First-principles data

r2SCAN predicts that TiTaRh2 (space group P4/mmm) has a wavelength of the dip in R(λ) of 460 nm and a reflectance at the dip of 51 %.